[r2SCAN+D3(BJ)] Cs3KH4O4 [P1]: average high-frequency dielectric constant = 2.664, orientationally averaged refractive index in the long-wavelength limit = 1.632
[HSE06] W8NbMo [P-1]: mean atomic volume = 16 Å^3/atom
[HSE06] SrCr2C2 [I4/mmm], (001)-plane biaxial strain: -0.5%: lowest Γ-point phonon frequency excluding acoustic modes (imaginary reported as negative) = 73.64 cm⁻¹
[LDA] rhombohedral perovskite LaCoO3: D(E) averaged from about 0.2 eV below to about 0.2 eV above EF = 0.698 states/eV per atom
[PBEsol] ZrOsSn [P-62m]: mean atomic volume = 19 Å^3/atom
[PBEsol] ScSO [Cmce] (remark: doubtful): average high-frequency dielectric constant = 8.641, orientationally averaged refractive index in the long-wavelength limit = 2.939
[HSE06] CaYSn2 [P4/mmm] (remark: without LO-TO splitting): highest optical phonon frequency at Γ = 199 cm⁻¹
[r2SCAN] CoSb3 [Im-3], at 1.5 GPa: lowest Γ-point phonon frequency excluding acoustic modes (imaginary reported as negative) = 82.70 cm⁻¹, κl,avg (300 K) = 13.56 W m⁻¹ K⁻¹, mean κ_lat of the monoisotopic crystal at room temperature = 13.73 W m⁻¹ K⁻¹ [lab value: CoSb3 (skutterudite, Im-3) at ambient pressure: thermal conductivity 10 W/(m K) (298 K)]
[r2SCAN] HfTa2AlC4 [Pmmm]: D(E) averaged from about 0.2 eV below to about 0.2 eV above EF = 0.188 states/eV per atom
[PBEsol] PtFe2Ni [R-3m]: D(E) averaged from about 0.2 eV below to about 0.2 eV above EF = 0.886 states/eV per atom, mean Fermi speed = 3.498 10⁵ m/s, electron spin polarization in an energy window around EF = -59.59 %, VRH shear modulus G = 97.57 GPa, E_VRH = 255.4 GPa, elastic stiffness constant C11 = 391.0 GPa
[optB88-vdW] CaIrGaMg [R3m]: D(E) averaged from about 0.2 eV below to about 0.2 eV above EF = 0.655 states/eV per atom, mean Fermi speed = 3.998 10⁵ m/s
[PET-OMat-S (machine-learned potential)] Sn2SiGe2 [R3m], at 2 GPa: lowest Γ-point phonon frequency excluding acoustic modes (imaginary reported as negative) = 26.53 cm⁻¹
[PBEsol] MgBe2ZnSe4 [P-42m]: harmonic mean of the directional hole effective masses = 0.368 m₀, VRH shear modulus G = 30.78 GPa, E_VRH = 79.90 GPa, elastic stiffness constant C11 = 90.62 GPa, elastic stiffness constant C12 = 50.91 GPa
[GFN1-xTB (tight binding)] Ga6SbAs5 [Cm]: mean atomic volume = 26 Å^3/atom
[HSE06] Mg4AlNbO8 [F-43m]: calculated lowest direct band-gap energy E_dir = 5.340 eV
[r2SCAN+D4] CuNCO [Cmcm]: lowest Γ-point phonon frequency excluding acoustic modes (imaginary reported as negative) = -85.56 cm⁻¹, average high-frequency dielectric constant = 4.732, orientationally averaged refractive index in the long-wavelength limit = 2.175
[MACE-MPA-0 (machine-learned potential)] BaPb2O3 [C2/c]: VRH shear modulus G = 14.18 GPa, E_VRH = 37.21 GPa, highest Gamma-point phonon wavenumber of the calculated cell = 469.0 cm⁻¹, VRH Poisson's ratio = 0.311, vL (polycrystal) = 2.688 km s⁻¹, transverse sound velocity vt of the polycrystalline aggregate = 1.407 km s⁻¹
[r2SCAN] In3AlSb3As [Cm], uniaxially strained by -0.5% along [100]: energy relative to the unstrained structure = 0.171 meV/atom, uniaxial stress (+ tensile, − compressive) = -0.349 GPa
[LDA] Pt3Cu [Cmmm] (remark: doubtful: it includes the strain energy of another functional's geometry): ΔEf = -0.1 eV atom⁻¹
[r2SCAN] CsPbBr3 [I4/mcm], +0.8% biaxial strain in the (110) plane: average high-frequency dielectric constant = 3.992, orientationally averaged refractive index in the long-wavelength limit = 1.998
[r2SCAN] BeZnSnPbP4 [I-4]: ΔEf = -0.2 eV atom⁻¹
[PET-OMat-S (machine-learned potential)] Be2Ge2PBi3 [C2]: ΔEf = 0.2 eV atom⁻¹
[PBEsol] Cd3PbS4 [Pm-3m]: D(E) averaged from about 0.4 eV below to about 0.4 eV above EF = 0.128 states/eV per atom, VRH shear modulus G = 32.96 GPa, E_VRH = 86.12 GPa, highest Gamma-point phonon wavenumber of the calculated cell = 231.6 cm⁻¹, VRH Poisson's ratio = 0.306, vL (polycrystal) = 4.229 km s⁻¹
[WC] Ca2ScS3 [P-3m1], fixed Ca2YS3 cell: D(E) averaged from about 0.2 eV below to about 0.2 eV above EF = 0.318 states/eV per atom
[PBEsol] In4GaP4As [I-4m2]: harmonic mean of the directional hole effective masses = 0.093 m₀, VRH shear modulus G = 33.51 GPa, E_VRH = 86.19 GPa, elastic stiffness constant C11 = 118.7 GPa, elastic stiffness constant C12 = 29.64 GPa
[EAM (force field)] Fe2PtPd [P4/mmm], (001)-plane biaxial strain: +2.4% (remark: without LO-TO splitting): highest optical phonon frequency at Γ = 253 cm⁻¹
[WC] ScInAlN3 [P3m1], (0001) plane strained biaxially by +2%, remaining dimensions unchanged: calculated E_gap = 1.6 eV
[PBEsol] Zn2AsBr [I-42d]: mean atomic volume = 24 Å^3/atom
[MGGAC] BeHg2Zn2S5 [R3m]: electron effective mass = 0.21 m₀
[rVV10] Mg2ScSn [P4/mmm]: D(E) averaged from about 0.2 eV below to about 0.2 eV above EF = 0.384 states/eV per atom, mean Fermi speed = 6.325 10⁵ m/s
[PET-MAD-S 1.6 (machine-learned potential)] In3Zn2Sn [P4/mmm] (remark: without LO-TO splitting): highest optical phonon frequency at Γ = 130 cm⁻¹
[LDA] Ti6O [P-31m], uniaxially strained by +2.4% along [0001]: D(E) averaged from about 0.2 eV below to about 0.2 eV above EF = 0.783 states/eV per atom, energy relative to the unstrained structure = 6.051 meV/atom, uniaxial stress (+ tensile, − compressive) = 5.366 GPa